DFT results

Task: estimate the BEEF-vdW result for CrMnO2F2 (space group #65).
Answer: near-Fermi-level density of states (DOS, window half-width ≈ 0.4 eV) 0.247 states/eV per atom, degree of spin polarisation around EF 98.30 % and largest atomic spin magnetic moment 3.798 Bohr magnetons

Q: What does r²SCAN give for a neutral Sc-on-Y antisite defect in yttrium scandium telluride (YScTe) (space group #129) (periodic cell with 24 atoms)?
A: The near-Fermi-level density of states (DOS, window half-width ≈ 0.4 eV) is 0.811 states/eV per atom.